- Pt2ZnSi2 in C2/m: DFT-r2SCAN mean Bader atomic volume of platinum 21.4 Å³, mean Bader atomic volume of zinc 13.4 Å³, mean Bader atomic volume of silicon 12.0 Å³